formula; space group; system; method; remark; result
diamond cubic Si; Fd-3m; Au on Si's site next to Se on Si's site, charge -1, atom: Si with 3 Si at 2.32 to 2.33 Å and 1 Au at 2.34 Å, 2.3 Å from the defect; PBEsol ΔSCF on r2SCAN geometries; "such values missed their lab check; one k-point can split like atoms by about 0.3 eV; the frozen core may make Si's shifts 10 to 20% too large"; core-level Si 2p binding-energy shift (relative to the perfect crystal) -0.96 eV
HfO2 on Si(001); -; "Si atom (bonded to 1 H at 1.51 Å, 1 O at 1.67 Å and 2 Si at 2.34 to 2.37 Å; bonded to the added H; 0.5 Å into the Si from the interface) at an O vacancy with added 2 H (charge 0; at the interface) in a stack"; r2SCAN ΔSCF on HSE06 geometries; "atoms' shifts narrowly missed their lab check; one small model of the interface; the frozen core made Si's shifts 12% too large in test molecules"; core-level Si 2p binding-energy shift (relative to the mean line inside the Si without the defect) 1.24 eV
Si4O5N2 on Si(001); -; "Si atom (bonded to 2 O at 1.60 to 1.75 Å and 2 N at 1.67 Å; 1.6 Å from the defect's centre; 1.0 Å into the amorphous Si4O5N2 from the interface) at an N vacancy (charge +1; 0.4 Å into the amorphous Si4O5N2 from the interface) in a stack"; HSE06 ΔSCF; "atoms' shifts narrowly missed their lab check; one small model of the interface; atoms move off their sites; the frozen core made Si's shifts 12% too large in test molecules; includes this model's interface dipole"; core-level Si 2p binding-energy shift (relative to the mean line inside the Si without the defect) 3.77 eV
2H-aluminium nitride; -; Si–Si complex (SiAl–SiAl), charge 0, atom: Si with 4 N at 1.71 to 1.80 Å, part of the defect; HSE06 ΔSCF on r2SCAN geometries; "such values missed their lab check; the frozen core may make Si's shifts 10 to 20% too large"; core-level Si 2p binding-energy shift (relative to Si on Al's site at charge +1) -0.88 eV